Computed values

formula; space group; functional; E_f [eV/atom]
MnC10O2N8H8; P-1; r2SCAN+rVV10; -0.01